Computed values

When a neutral Al atom on C's site in diamond(001)-(2×1):H (1.01 nm² surface cell) is calculated with RPBE//r2SCAN+rVV10 (remark: r2SCAN+rVV10 missed its lab check), the segregation energy from the ninth atomic layer to the second atomic layer (negative if favourable) is -3.27 eV, the segregation energy from the ninth atomic layer to the third atomic layer (between the dimer rows) (negative if favourable) is -2.34 eV, the segregation energy from the ninth atomic layer to the fourth atomic layer (between the dimer rows) (negative if favourable) is -1.40 eV, the segregation energy from the ninth atomic layer to the fourth atomic layer (under a dimer row) (negative if favourable) is 0.99 eV, the segregation energy from the ninth atomic layer to the sixth atomic layer (negative if favourable) is -0.03 eV and the segregation energy from the ninth atomic layer to the top atomic layer, with that site's H gone to the gas as ½ H2 (negative if favourable) is -3.83 eV.

We ran rev-vdW-DF2//r2SCAN+rVV10 on a neutral S atom on Si's site in clean Si(001)-(2×1) with a top layer of As (2.36 nm² surface cell) (remark: r2SCAN+rVV10 missed its lab check; includes a rearrangement of the surface; may include the trapping of the dopant's carrier) and found that its segregation energy from the ninth atomic layer to the second atomic layer (negative if favourable) is -0.29 eV, its segregation energy from the ninth atomic layer to the third atomic layer (between the dimer rows) (negative if favourable) is 0.01 eV and its segregation energy from the ninth atomic layer to the third atomic layer (under a dimer row) (negative if favourable) is -0.15 eV.